First-principles data

formula & space group & case & method & remark & formation energy E_f [eV] \\
\hline
NbWS3Se & P3m1 & neutral Vac_{Se} (site 1 of 2), 48-atom cell, from the pure elements & PET-OMat-S (machine-learned potential) & doubtful: it includes the strain energy of another functional's geometry & 3.03 \\
Mg2CdZn2Se5 & P1 & neutral Zn_{Se} (next to 1 Cd and 3 Mg), 30-atom cell, from the pure elements & PBEsol & - & 4.97 \\
PbSn4S5 & I4 & neutral Vac_{S} (next to 1 Pb and 5 Sn), 30-atom cell, from the pure elements & TM & doubtful: it includes the strain energy of another functional's geometry & 1.85 \\
TaFeAs & Pnma & neutral Vac_{Fe}, 24-atom cell, from the pure elements & MS1 & doubtful: it includes the strain energy of another functional's geometry & 0.66 \\
beta-MnO2 & P42/mnm & neutral Mn vacancy, 24-atom cell, Mn-rich & PBEsol & - & 7.31 \\
Cu2ZnGaTe4 & I-42m & neutral Vac_{Cu}, 32-atom cell, from the pure elements & PBEsol & - & 0.81 \\
Cs2MoBr6 & Fm-3m & neutral Cs vacancy, 36-atom cell, from the pure elements & r²SCAN+D3(BJ)-ATM & doubtful: it includes the strain energy of another functional's geometry & 4.65 \\
MgZr2Mo & P4/mmm & neutral Mo-on-Mg antisite, 32-atom cell, from the pure elements & r²SCAN & - & 0.72 \\
Nb2MoSi2 & P4/mbm & neutral Nb-on-Mo antisite, 30-atom cell, from the pure elements & SevenNet-l3i5 (machine-learned potential) & - & -0.16 \\
Hf4SSe7 & P3m1 & neutral Vac_{Se} (site 2 of 7), 36-atom cell, from the pure elements & rev-vdW-DF2 & - & 3.62 \\
WPt5 & Cmmm & neutral Vac_{Pt} (site 2 of 3), 36-atom cell, Pt-rich & r²SCAN+SOC & doubtful: it includes the strain energy of another functional's geometry & 1.18 \\
NaLa2IrO6 & P21/c & neutral Li_{i}, 40-atom cell, from the pure elements & MACE-MPA-0 (machine-learned potential) & - & -1.51 \\
Y2PtGa8 & P4/mmm & neutral Vac_{Pt}, 44-atom cell, from the pure elements & r²SCAN+SOC & doubtful: it includes the strain energy of another functional's geometry & 2.73 \\
Hf2SnS3Se3 & P3m1 & neutral Vac_{S} (site 2 of 3), 63-atom cell, from the pure elements & SCAN+rVV10 & doubtful: it includes the strain energy of another functional's geometry & 2.12 \\
BaCaSbBr & R-3m & neutral Vac_{Ca}, 32-atom cell, from the pure elements & r²SCAN & - & 4.25 \\
Hf8C5N3 & R-3m & neutral Vac_{Hf} (next to 4 C and 2 N), 32-atom cell, from the pure elements & PBEsol & - & 7.03 \\
TiTaNi2Si2 & Amm2 & neutral Si vacancy (14-fold site), 24-atom cell, from the pure elements & r²SCAN+SOC & doubtful: it includes the strain energy of another functional's geometry & 1.84 \\
Ga3PAs2 & Pm & neutral Ga-on-As antisite (site 2 of 4), 24-atom cell, from the pure elements & HSE06 & doubtful: it includes the strain energy of another functional's geometry & 2.47 \\
AuCu7Sn8 & P2/m & neutral H_{i}, 32-atom cell, from the pure elements & HSE06 & doubtful: it includes the strain energy of another functional's geometry & 0.92 \\
InGa2Al4N7 & R3m & neutral N vacancy (site 4 of 7), 42-atom cell, from the pure elements & PBEsol & - & 4.49 \\
Y3Si2 & P4/mbm & neutral He_{i}, 30-atom cell, Y-rich & MACE-MPA-0 (machine-learned potential) & - & 0.39 \\
Ag5Al3 & P-4m2 & neutral B_{i}, 32-atom cell, Ag-rich & HSE06 & doubtful: it includes the strain energy of another functional's geometry & 2.84 \\
Pd5CuSe8 & I-4m2 & neutral Vac_{Pd} (6-fold site), 28-atom cell, from the pure elements & PBEsol & - & 1.83 \\
IrAg2Zn5 & C2/m & neutral N_{i}, 32-atom cell, from the pure elements & PBEsol & - & 1.90 \\
Mg3Cd2HgS6 & Cm & neutral Vac_{Mg} (site 1 of 3), 36-atom cell, from the pure elements & PBEsol & - & 5.98 \\
BaYCo4P4 & P4/mmm & neutral Vac_{Y}, 40-atom cell, from the pure elements & SOGGA11 & doubtful: it includes the strain energy of another functional's geometry & 3.62 \\
LaYO3 & P-6m2 & neutral La vacancy, 30-atom cell, from the pure elements & HSE06 & doubtful: it includes the strain energy of another functional's geometry & 12.22 \\
bismuth tantalate & Pnc2 & neutral Vac_{Ta}, 24-atom cell, from the pure elements & SevenNet-0+D3(BJ) (machine-learned potential) & - & 14.16 \\
Ga3Al3P4As2 & Cm & neutral Al vacancy (next to 4 P), 36-atom cell, from the pure elements & SevenNet-0 (machine-learned potential) & - & 3.37 \\
Ge3Si7C2 & P3m1 & neutral C interstitial, 36-atom cell, from the pure elements & r²SCAN & doubtful: the cells may differ in a second way, such as a distortion that only some of them made, so their differences needn't come from the stated change & 1.24 \\
Mg2Zn3SSe4 & R3m & neutral Vac_{Mg} (site 2 of 2), 40-atom cell, from the pure elements & PBEsol & doubtful & 4.65 \\
PbCdSn2Te4 & P2/m & neutral Cd vacancy, 32-atom cell, from the pure elements & PBEsol & doubtful & 0.97 \\